Computed values

Q: What does SevenNet-0 (machine-learned potential) give for BaLu₂PdO₅ (P4/mbm)?
A: The bulk modulus K is 150 GPa.

Q: What does hybrid DFT (HSE06) give for Pt₅Mn (P4/mmm) (remark: not the ground state)?
A: The bulk modulus K is 228 GPa.